Calculated properties

PBEsol ΔSCF on r2SCAN+rVV10 geometries run on Si(100)-(2×1), with one NH2 and one H on each dimer, and every NH2 on the same side of the row, surface Si atom (bonded to H and 2 Si, and to O of the adsorbate; 1.6 Å below the adsorbate-free surface's top heavy atom) beside reacted MoO2Cl2 (split into Cl2MoO (on N) and O (on Si)), coverage 0.85 per nm² (remark: its lab check passed, but had no case like this; other products may be lower) finished: Si 2p3/2 binding energy (referenced to the vacuum level of the adsorbate-free surface, calibrated to one measured line) = 104.50 eV, Si 2p3/2 CLS relative to the substrate component = 1.11 eV
HSE06 ΔSCF on r2SCAN+rVV10 geometries run on amorphous SiO2 with 4.1 Si-CH3 per nm², surface Si atom (bonded to 2 O and C, and to C of the adsorbate; 2.2 Å below the adsorbate-free surface's top heavy atom) beside reacted AlEt3 (split into C4H10Al (on O) and C2H5 (on Si)), coverage 0.69 per nm² (remark: its lab check passed, but had no case like this; one small patch, and a learned potential made the glass; other products may be lower) finished: Si 2p3/2 binding energy (referenced to the vacuum level of the adsorbate-free surface, calibrated to one measured line) = 106.56 eV, Si 2p3/2 CLS relative to the substrate component = -1.54 eV